Relaxed structures from a DFT study of In on Ge's site at the perfect screw dislocation in Ge (Fd-3m)

They can include metastable forms and reference structures, such as a clean host or a free molecule. Learned potentials proposed many of the starting structures, and made any amorphous part.

The defect in the dipole's cell (Ge575In, charge -1), relaxed in r2SCAN:
576
Lattice="21.2816 -19.7002 2.0054 20.7081 19.7002 -2.014 0 0 16.0607" pbc="T T T"
Ge 30.174 10.254 -1.007
Ge 27.839 9.483 -0.78
Ge 13.87 6.903 -0.656
Ge 13.874 9.362 -0.721
Ge 25.512 6.221 -0.586
Ge 16.191 10.207 -0.581
Ge 23.175 10.292 -0.57
Ge 25.488 13.592 -0.609
Ge 18.557 6.138 -0.487
Ge 20.872 6.983 -0.479
Ge 20.859 9.444 -0.524
Ge 16.188 12.668 -0.547
Ge 23.166 12.752 -0.517
Ge 18.503 13.509 -0.472
Ge 18.59 3.68 -0.34
Ge 18.478 15.968 -0.336
Ge 20.784 16.825 -0.313
Ge 20.72 19.28 -0.057
Ge 16.445 0.379 -0.031
Ge 40.816 0.407 0.002
Ge 14.188 -0.474 0.051
Ge 5.839 0.473 0.086
Ge 30.071 0.539 0.27
Ge 25.755 -3.647 0.428
Ge 14.115 -2.938 0.375
Ge 5.716 2.922 0.375
Ge 36.072 3.621 0.395
Ge 28.084 -2.81 0.544
Ge 33.759 2.753 0.516
Ge 8.049 3.671 0.631
Ge 11.828 -6.294 0.746
Ge 11.836 -3.875 0.668
Ge 8.048 6.15 0.736
Ge 30.465 -6.975 0.878
Ge 31.367 6.994 0.871
Ge 31.37 9.448 0.949
Ge 30.467 -9.441 0.958
Ge 10.363 9.418 1.016
Ge 9.474 -6.985 1.081
Ge 10.363 6.951 1.095
Ge 32.779 -6.166 1.233
Ge 29.022 6.312 1.206
Ge 12.699 10.194 1.24
Ge 32.776 -3.686 1.335
Ge 29.001 3.906 1.279
Ge 26.677 10.291 1.282
Ge 26.675 12.759 1.345
Ge 7.064 -2.774 1.438
Ge 12.755 2.798 1.407
Ge 15.054 6.107 1.401
Ge 17.364 9.402 1.443
Ge 24.348 9.476 1.419
Ge 15.014 13.484 1.449
Ge 26.728 3.023 1.546
Ge 22.045 6.167 1.536
Ge 17.374 6.942 1.494
Ge 24.359 7.019 1.451
Ge 19.681 10.245 1.484
Ge 19.67 12.703 1.53
Ge 21.982 13.55 1.517
Ge 4.75 -3.64 1.562
Ge 35.11 -2.939 1.59
Ge 15.073 3.645 1.553
Ge 10.752 -0.568 1.674
Ge 19.764 2.856 1.704
Ge 22.071 3.706 1.677
Ge 21.95 16.007 1.663
Ge 34.998 -0.489 1.875
In 26.593 0.464 1.94
Ge 17.538 -0.451 2.04
Ge 24.244 -0.449 2.012
Ge 2.293 0.441 1.988
Ge 12.969 0.369 1.966
Ge 19.839 0.401 1.987
Ge 37.312 0.375 1.983
Ge 6.974 -0.339 2.116
Ge 20.041 -16.838 2.273
Ge 22.347 -15.982 2.297
Ge 22.218 -3.731 2.313
Ge 17.596 -2.909 2.282
Ge 22.322 -13.524 2.434
Ge 19.943 -7.017 2.443
Ge 15.29 -3.753 2.385
Ge 24.506 -2.865 2.361
Ge 37.257 2.824 2.352
Ge 4.545 3.742 2.389
Ge 17.653 -12.77 2.475
Ge 24.637 -12.682 2.513
Ge 17.643 -10.311 2.528
Ge 24.636 -10.222 2.548
Ge 19.958 -9.471 2.486
Ge 15.304 -6.208 2.524
Ge 22.252 -6.179 2.458
Ge 15.334 -13.611 2.565
Ge 26.958 -6.917 2.628
Ge 10.625 -2.893 2.614
Ge 12.993 -9.487 2.733
Ge 26.953 -9.376 2.69
Ge 12.994 -7.039 2.741
Ge 29.312 -3.649 2.698
Ge 32.537 3.628 2.652
Ge 29.298 -6.123 2.819
Ge 9.202 3.007 2.765
Ge 32.543 6.102 2.796
Ge 9.103 0.597 3.048
Ge 30.085 0.57 2.95
Ge 30.176 10.269 3.015
Ge 33.982 -7.052 3.239
Ge 8.3 -6.13 3.161
Ge 30.182 2.989 3.196
Ge 11.552 6.112 3.173
Ge 8.315 -3.655 3.282
Ge 11.554 3.642 3.318
Ge 27.842 7.025 3.278
Ge 13.866 9.398 3.302
Ge 27.844 9.483 3.27
Ge 31.625 -2.89 3.367
Ge 13.875 6.932 3.366
Ge 16.192 10.215 3.435
Ge 23.172 10.282 3.444
Ge 25.484 13.579 3.394
Ge 18.549 6.13 3.526
Ge 25.511 6.225 3.471
Ge 20.866 6.976 3.531
Ge 20.855 9.436 3.489
Ge 16.182 12.674 3.468
Ge 23.164 12.741 3.495
Ge 18.497 13.517 3.546
Ge 36.284 -3.757 3.593
Ge 3.545 -2.836 3.631
Ge 16.264 2.817 3.621
Ge 25.549 3.775 3.564
Ge 38.591 -2.911 3.695
Ge 23.25 2.886 3.7
Ge 18.577 3.669 3.67
Ge 18.472 15.977 3.685
Ge 20.777 16.829 3.707
Ge 38.54 -0.453 3.936
Ge 28.006 -0.433 3.941
Ge 3.38 -0.392 3.985
Ge 16.304 0.371 3.992
Ge 23.239 0.426 4.006
Ge 33.989 0.369 4.012
Ge 40.84 0.403 3.989
Ge 20.697 19.283 3.988
Ge 13.986 -0.491 4.101
Ge 20.966 -0.419 4.051
Ge 5.638 0.46 4.067
Ge 23.523 -16.806 4.276
Ge 18.862 -16.027 4.317
Ge 18.761 -3.734 4.31
Ge 21.065 -2.878 4.285
Ge 31.775 -0.561 4.295
Ge 18.786 -6.193 4.444
Ge 25.749 -3.641 4.43
Ge 14.112 -2.939 4.389
Ge 5.713 2.923 4.392
Ge 36.066 3.644 4.425
Ge 18.833 -13.567 4.461
Ge 25.809 -13.501 4.523
Ge 21.15 -12.721 4.453
Ge 21.141 -10.261 4.497
Ge 23.46 -9.419 4.542
Ge 16.473 -7.032 4.52
Ge 23.453 -6.958 4.489
Ge 14.163 -12.792 4.622
Ge 16.478 -9.492 4.553
Ge 25.773 -6.107 4.589
Ge 11.779 -3.688 4.644
Ge 28.088 -2.815 4.586
Ge 33.748 2.797 4.564
Ge 28.131 -12.686 4.698
Ge 14.163 -10.335 4.691
Ge 28.131 -10.229 4.714
Ge 11.782 -6.166 4.748
Ge 7.993 3.86 4.687
Ge 8.003 6.279 4.766
Ge 30.467 -6.986 4.899
Ge 31.353 6.945 4.874
Ge 30.461 -9.447 4.97
Ge 10.367 9.426 5.031
Ge 31.355 9.413 4.957
Ge 9.467 -6.966 5.11
Ge 10.359 6.966 5.103
Ge 32.823 -6.297 5.233
Ge 29.038 6.144 5.232
Ge 32.835 -3.876 5.31
Ge 29.04 3.664 5.331
Ge 12.696 10.211 5.286
Ge 26.657 10.318 5.297
Ge 7.075 -2.816 5.42
Ge 15.052 6.09 5.414
Ge 24.338 9.487 5.445
Ge 26.657 12.773 5.366
Ge 12.765 2.758 5.454
Ge 17.372 6.936 5.509
Ge 24.34 7.033 5.477
Ge 17.365 9.399 5.457
Ge 19.684 10.243 5.497
Ge 19.674 12.704 5.54
Ge 15.017 13.485 5.474
Ge 21.99 13.553 5.529
Ge 4.756 -3.661 5.562
Ge 35.114 -2.94 5.604
Ge 26.708 2.907 5.574
Ge 15.081 3.622 5.573
Ge 22.033 6.171 5.551
Ge 9.071 0.55 5.688
Ge 19.755 2.858 5.715
Ge 22.066 3.71 5.679
Ge 21.962 16.013 5.673
Ge 35.196 -0.476 5.93
Ge 26.858 0.455 5.899
Ge 17.513 -0.458 6.015
Ge 6.856 -0.388 5.979
Ge 24.521 -0.388 5.998
Ge 19.787 0.403 5.99
Ge 37.452 0.375 6.01
Ge 12.851 0.323 6.131
Ge 2.289 0.438 6.056
Ge 20.048 -16.843 6.283
Ge 22.353 -15.993 6.308
Ge 22.249 -3.687 6.328
Ge 17.582 -2.913 6.289
Ge 22.328 -13.534 6.448
Ge 15.279 -3.763 6.405
Ge 24.563 -2.834 6.38
Ge 37.278 2.82 6.357
Ge 4.542 3.741 6.402
Ge 17.658 -12.755 6.494
Ge 24.643 -12.692 6.528
Ge 17.651 -10.295 6.546
Ge 19.969 -9.453 6.505
Ge 19.961 -6.994 6.462
Ge 15.298 -6.221 6.532
Ge 22.277 -6.147 6.472
Ge 15.34 -13.595 6.594
Ge 24.634 -10.234 6.564
Ge 26.952 -6.955 6.636
Ge 9.202 2.873 6.631
Ge 12.977 -9.5 6.717
Ge 26.96 -9.42 6.699
Ge 12.977 -7.039 6.705
Ge 29.283 -3.692 6.701
Ge 32.504 3.632 6.702
Ge 29.281 -6.153 6.843
Ge 10.626 -3.022 6.777
Ge 32.521 6.107 6.822
Ge 31.72 -0.619 6.933
Ge 30.171 10.248 7.023
Ge 10.722 -0.613 7.063
Ge 8.277 -6.125 7.188
Ge 31.628 -3.029 7.235
Ge 11.532 6.105 7.179
Ge 27.833 7.024 7.241
Ge 33.978 -7.032 7.305
Ge 8.275 -3.657 7.332
Ge 11.513 3.632 7.3
Ge 13.874 9.361 7.309
Ge 27.836 9.476 7.252
Ge 30.191 2.868 7.364
Ge 13.869 6.903 7.374
Ge 16.191 10.207 7.449
Ge 25.486 13.593 7.423
Ge 18.554 6.139 7.545
Ge 25.52 6.19 7.459
Ge 20.857 9.444 7.508
Ge 23.171 10.298 7.466
Ge 16.189 12.667 7.483
Ge 23.164 12.757 7.518
Ge 36.281 -3.757 7.607
Ge 3.567 -2.839 7.636
Ge 16.282 2.826 7.648
Ge 25.539 3.729 7.586
Ge 20.868 6.983 7.552
Ge 18.504 13.509 7.559
Ge 38.585 -2.909 7.722
Ge 23.229 2.889 7.708
Ge 18.589 3.682 7.69
Ge 18.48 15.968 7.695
Ge 20.784 16.826 7.716
Ge 33.847 0.318 7.875
Ge 38.539 -0.455 8.005
Ge 3.522 -0.391 8.007
Ge 20.979 -0.42 8.014
Ge 27.843 -0.39 8.038
Ge 16.434 0.379 8.009
Ge 23.284 0.43 7.952
Ge 40.818 0.407 8.034
Ge 20.724 19.281 7.973
Ge 14.18 -0.476 8.087
Ge 5.839 0.472 8.116
Ge 23.516 -16.805 8.303
Ge 18.873 -16.02 8.327
Ge 18.756 -3.726 8.319
Ge 21.062 -2.875 8.295
Ge 30.066 0.543 8.308
Ge 25.754 -3.662 8.448
Ge 14.112 -2.94 8.407
Ge 5.716 2.92 8.405
Ge 36.071 3.622 8.426
Ge 18.841 -13.563 8.473
Ge 25.811 -13.502 8.548
Ge 21.155 -12.719 8.463
Ge 21.145 -10.26 8.51
Ge 16.466 -7.031 8.537
Ge 23.454 -6.959 8.505
Ge 18.781 -6.186 8.458
Ge 33.756 2.755 8.548
Ge 14.146 -12.778 8.641
Ge 16.472 -9.491 8.569
Ge 23.462 -9.418 8.554
Ge 25.775 -6.125 8.601
Ge 28.076 -2.819 8.595
Ge 14.145 -10.309 8.704
Ge 11.833 -3.878 8.699
Ge 8.049 3.669 8.661
Ge 28.125 -12.666 8.766
Ge 28.128 -10.214 8.762
Ge 11.824 -6.298 8.777
Ge 8.048 6.148 8.767
Ge 30.468 -6.984 8.915
Ge 31.348 6.965 8.903
Ge 30.468 -9.448 8.991
Ge 10.366 9.408 9.045
Ge 31.357 9.427 8.978
Ge 9.471 -6.991 9.113
Ge 10.365 6.944 9.125
Ge 28.994 6.272 9.237
Ge 32.78 -6.171 9.265
Ge 28.985 3.851 9.314
Ge 12.7 10.191 9.271
Ge 26.676 10.288 9.312
Ge 32.778 -3.691 9.367
Ge 12.752 2.797 9.437
Ge 15.051 6.107 9.431
Ge 24.348 9.472 9.449
Ge 26.673 12.757 9.375
Ge 7.064 -2.773 9.47
Ge 17.371 6.944 9.524
Ge 24.359 7.01 9.479
Ge 17.362 9.403 9.474
Ge 19.679 10.245 9.515
Ge 15.016 13.483 9.479
Ge 21.979 13.556 9.548
Ge 4.749 -3.639 9.593
Ge 35.11 -2.939 9.621
Ge 26.703 2.917 9.605
Ge 15.071 3.646 9.583
Ge 22.043 6.166 9.566
Ge 19.669 12.704 9.561
Ge 10.746 -0.569 9.704
Ge 19.763 2.857 9.733
Ge 22.071 3.705 9.705
Ge 21.949 16.011 9.694
Ge 34.987 -0.488 9.906
Ge 26.632 0.453 9.941
Ge 24.372 -0.396 10.029
Ge 2.296 0.441 10.018
Ge 12.96 0.369 9.997
Ge 19.842 0.402 10.017
Ge 37.306 0.374 10.013
Ge 17.539 -0.453 10.071
Ge 6.972 -0.339 10.148
Ge 20.041 -16.838 10.303
Ge 22.347 -15.982 10.327
Ge 22.239 -3.695 10.34
Ge 17.594 -2.91 10.313
Ge 15.287 -3.756 10.416
Ge 24.546 -2.842 10.386
Ge 37.257 2.824 10.382
Ge 4.546 3.742 10.419
Ge 22.322 -13.524 10.465
Ge 17.656 -12.766 10.505
Ge 24.637 -12.683 10.543
Ge 19.966 -9.459 10.516
Ge 19.957 -6.999 10.473
Ge 22.272 -6.154 10.486
Ge 15.335 -13.609 10.595
Ge 17.648 -10.304 10.559
Ge 24.636 -10.223 10.579
Ge 15.3 -6.213 10.555
Ge 10.622 -2.895 10.644
Ge 26.954 -9.379 10.722
Ge 26.958 -6.921 10.659
Ge 29.31 -3.655 10.734
Ge 32.544 3.636 10.686
Ge 12.983 -9.5 10.764
Ge 12.987 -7.049 10.771
Ge 9.201 3.007 10.796
Ge 32.544 6.106 10.829
Ge 29.299 -6.13 10.854
Ge 30.103 0.589 10.948
Ge 30.174 10.263 11.044
Ge 9.1 0.597 11.08
Ge 8.298 -6.132 11.191
Ge 30.193 2.999 11.238
Ge 11.552 6.111 11.205
Ge 33.984 -7.055 11.27
Ge 8.313 -3.657 11.313
Ge 11.554 3.641 11.349
Ge 27.844 7.017 11.31
Ge 13.866 9.398 11.333
Ge 27.843 9.478 11.298
Ge 31.623 -2.894 11.396
Ge 13.874 6.932 11.398
Ge 25.483 13.58 11.423
Ge 25.521 6.201 11.486
Ge 20.855 9.436 11.518
Ge 16.191 10.215 11.466
Ge 23.17 10.287 11.468
Ge 16.182 12.674 11.499
Ge 23.163 12.745 11.523
Ge 36.285 -3.758 11.623
Ge 16.263 2.818 11.649
Ge 25.545 3.741 11.614
Ge 18.547 6.131 11.555
Ge 20.864 6.976 11.562
Ge 18.497 13.518 11.576
Ge 38.592 -2.911 11.725
Ge 3.545 -2.834 11.662
Ge 23.239 2.892 11.738
Ge 18.576 3.671 11.7
Ge 18.472 15.978 11.715
Ge 20.776 16.831 11.738
Ge 27.972 -0.338 11.874
Ge 38.542 -0.453 11.962
Ge 3.38 -0.39 12.016
Ge 16.297 0.371 12.017
Ge 23.291 0.437 12.032
Ge 33.97 0.37 12.041
Ge 40.841 0.405 12.017
Ge 20.696 19.285 12.018
Ge 13.981 -0.491 12.128
Ge 21.004 -0.418 12.058
Ge 5.637 0.461 12.099
Ge 23.523 -16.806 12.306
Ge 18.862 -16.027 12.347
Ge 18.766 -3.73 12.338
Ge 21.072 -2.874 12.317
Ge 31.755 -0.569 12.334
Ge 14.11 -2.939 12.419
Ge 5.713 2.924 12.423
Ge 18.834 -13.566 12.491
Ge 21.151 -12.719 12.483
Ge 21.143 -10.258 12.527
Ge 16.476 -7.03 12.549
Ge 23.457 -6.951 12.521
Ge 18.791 -6.188 12.474
Ge 25.746 -3.637 12.464
Ge 36.067 3.644 12.455
Ge 25.809 -13.502 12.553
Ge 16.479 -9.49 12.582
Ge 23.462 -9.414 12.571
Ge 25.778 -6.105 12.62
Ge 28.065 -2.775 12.582
Ge 33.748 2.8 12.599
Ge 14.164 -12.79 12.652
Ge 28.131 -12.687 12.729
Ge 14.164 -10.334 12.721
Ge 28.132 -10.23 12.745
Ge 11.777 -3.69 12.674
Ge 7.993 3.86 12.718
Ge 11.78 -6.169 12.778
Ge 8.003 6.28 12.798
Ge 30.473 -7 12.924
Ge 31.356 6.949 12.908
Ge 30.465 -9.457 12.997
Ge 31.356 9.416 12.988
Ge 9.465 -6.97 13.138
Ge 10.359 6.966 13.134
Ge 10.367 9.426 13.063
Ge 32.824 -6.298 13.263
Ge 32.831 -3.877 13.343
Ge 29.042 6.149 13.268
Ge 12.696 10.212 13.317
Ge 26.659 10.319 13.324
Ge 7.074 -2.815 13.45
Ge 29.044 3.67 13.373
Ge 15.052 6.091 13.444
Ge 26.658 12.773 13.394
Ge 12.765 2.759 13.485
Ge 17.373 6.936 13.54
Ge 24.343 7.033 13.488
Ge 17.365 9.399 13.487
Ge 24.34 9.487 13.459
Ge 19.684 10.243 13.527
Ge 15.016 13.486 13.504
Ge 4.756 -3.66 13.593
Ge 35.112 -2.94 13.632
Ge 26.71 2.92 13.631
Ge 15.082 3.623 13.603
Ge 22.035 6.171 13.579
Ge 19.674 12.704 13.57
Ge 21.99 13.553 13.559
Ge 9.071 0.551 13.72
Ge 19.754 2.86 13.742
Ge 22.064 3.71 13.723
Ge 21.961 16.014 13.703
Ge 26.858 0.466 13.901
Ge 17.518 -0.458 14.026
Ge 35.197 -0.475 13.951
Ge 6.856 -0.387 14.011
Ge 24.524 -0.381 14.049
Ge 19.794 0.403 13.993
Ge 37.453 0.377 14.032
Ge 2.289 0.439 14.086
Ge 12.852 0.324 14.161
Ge 20.048 -16.842 14.312
Ge 22.354 -15.992 14.337
Ge 17.584 -2.912 14.317
Ge 15.28 -3.762 14.433
Ge 22.251 -3.683 14.362
Ge 24.565 -2.829 14.417
Ge 37.279 2.82 14.387
Ge 4.542 3.742 14.432
Ge 22.328 -13.533 14.477
Ge 17.659 -12.755 14.524
Ge 19.97 -9.451 14.535
Ge 19.963 -6.992 14.493
Ge 22.279 -6.144 14.505
Ge 15.341 -13.595 14.624
Ge 24.643 -12.69 14.558
Ge 17.653 -10.294 14.575
Ge 24.635 -10.232 14.593
Ge 15.299 -6.219 14.561
Ge 12.978 -9.498 14.747
Ge 26.96 -9.415 14.729
Ge 12.978 -7.037 14.734
Ge 26.954 -6.949 14.669
Ge 29.274 -3.685 14.711
Ge 9.203 2.874 14.662
Ge 32.504 3.637 14.735
Ge 10.627 -3.02 14.808
Ge 29.286 -6.149 14.853
Ge 32.527 6.114 14.855
Ge 31.738 -0.607 14.974
Ge 10.724 -0.611 15.094
Ge 8.278 -6.125 15.217
Ge 11.531 6.107 15.212
Ge 33.977 -7.031 15.336
Ge 31.621 -3.019 15.262
Ge 11.514 3.634 15.332
Ge 27.836 7.034 15.275
Ge 8.276 -3.656 15.361
Ge 30.196 2.875 15.407
Ge 36.28 -3.757 15.636
Ge 25.534 3.779 15.624
Ge 3.567 -2.839 15.666
Ge 16.284 2.826 15.677
Ge 23.236 2.887 15.747
Ge 38.584 -2.908 15.751
Ge 33.867 0.318 15.904
Ge 38.537 -0.455 16.031
Ge 3.521 -0.39 16.037
Ge 20.952 -0.421 16.025
Ge 27.886 -0.405 15.981
Ge 23.246 0.421 15.991
Ge 23.516 -16.803 16.333
Ge 18.755 -3.727 16.348
Ge 21.059 -2.876 16.328
Ge 18.874 -16.02 16.357
Ge 18.841 -13.563 16.502
Ge 21.155 -12.719 16.493
Ge 21.145 -10.261 16.54
Ge 23.455 -6.958 16.538
Ge 18.779 -6.188 16.487
Ge 25.811 -13.5 16.578
Ge 16.473 -9.49 16.599
Ge 23.463 -9.417 16.584
Ge 16.465 -7.031 16.565
Ge 25.775 -6.112 16.632
Ge 14.15 -12.775 16.671
Ge 14.147 -10.306 16.734
Ge 28.125 -12.663 16.796
Ge 28.128 -10.21 16.791
